compound; symmetry; method; remark; net spin moment [μ_B/atom]
CuPd2H2; #139; r2SCAN; -; 0.0
TiC2O6; #205; r2SCAN; -; 0.0
AlNbO3; R-3; r²SCAN+rVV10; the magnetic order is undecided; 0.0
CuB2C8N8; C2/m; r²SCAN+rVV10; the magnetic order is undecided; 0.1
Zn4Ag; #71; r2SCAN; -; 0.0
Ga2SrTe4; #66; HSEsol; -; 0.0
PrMnO4; P21/c; r2SCAN; "4f moments left out; the magnetic order is undecided"; 0.3
GdAl3; Pm-3m; r2SCAN; -; 0.0
Pt2Si3; P63/mmc; r2SCAN; -; 0.0
MoV3O6; #146; r2SCAN; -; 0.0
orthorhombic TiGd2O5; -; r²SCAN+U; the magnetic order is undecided; 0.0
Rh3Ni; #139; PBEsol; the magnetic order is undecided; 0.2
Bi4Ba3; #43; r²SCAN+rVV10; -; 0.0
Th5As4Te; #12; r2SCAN; -; 0.0
Ba16O15Cl; #229; r²SCAN0; -; 0.0
Pt4BaAs6; #15; r2SCAN; -; 0.0